Simulation summary

Within DFT-r2SCAN, L12 Mn3Ge (space group Pm-3m, no. 221) is found to have a Mn root mean square displacement (1D RMSD) at 0 K of 0.043 Å and a Ge root mean square displacement (1D RMSD) at 0 K of 0.040 Å. AlIn2Sb3 (space group I-4m2, no. 119) was studied in r2SCAN+rVV10, where its In root mean square displacement (1D RMSD) at 0 K equals 0.043 Å, its Al root mean square displacement (1D RMSD) at 0 K equals 0.056 Å and its Sb root mean square displacement (1D RMSD) at 0 K equals 0.040 Å. Within DFT-r2SCAN, GaNa2KO3 (space group Pnma, no. 62) is found to have a K root mean square displacement (1D RMSD) at 0 K of 0.063 Å, a Na root mean square displacement (1D RMSD) at 0 K of 0.066 Å, a Ga root mean square displacement (1D RMSD) at 0 K of 0.038 Å and an O root mean square displacement (1D RMSD) at 0 K of 0.064 Å. Within DFT-r2SCAN, TiCr2Na2S6 (space group C2/m, no. 12) is found to have a Na root mean square displacement (1D RMSD) at 0 K of 0.072 Å, a Cr root mean square displacement (1D RMSD) at 0 K of 0.044 Å, a Ti root mean square displacement (1D RMSD) at 0 K of 0.052 Å and a S root mean square displacement (1D RMSD) at 0 K of 0.050 Å. Within DFT-r2SCAN, Cu3AsSeS3 (space group Cm) is found to have a Cu root mean square displacement (1D RMSD) at 0 K of 0.053 Å, an As root mean square displacement (1D RMSD) at 0 K of 0.041 Å, a Se root mean square displacement (1D RMSD) at 0 K of 0.043 Å and a S root mean square displacement (1D RMSD) at 0 K of 0.051 Å. alpha-pentalithium gallate was studied in DFT-r2SCAN, where its Li root mean square displacement (1D RMSD) at 0 K equals 0.079 Å, its Ga root mean square displacement (1D RMSD) at 0 K equals 0.037 Å and its O root mean square displacement (1D RMSD) at 0 K equals 0.056 Å. Within r2SCAN+U, PtFeSbO6 (space group P-31c, no. 163) is found to have a Fe root mean square displacement (1D RMSD) at 0 K of 0.039 Å, a Pt root mean square displacement (1D RMSD) at 0 K of 0.024 Å, a Sb root mean square displacement (1D RMSD) at 0 K of 0.028 Å and an O root mean square displacement (1D RMSD) at 0 K of 0.051 Å. Within DFT-r2SCAN, TaGdNaKO5 (space group P4/nmm, no. 129) is found to have a K root mean square displacement (1D RMSD) at 0 K of 0.068 Å, a Na root mean square displacement (1D RMSD) at 0 K of 0.057 Å, a Gd root mean square displacement (1D RMSD) at 0 K of 0.033 Å, a Ta root mean square displacement (1D RMSD) at 0 K of 0.029 Å and an O root mean square displacement (1D RMSD) at 0 K of 0.060 Å.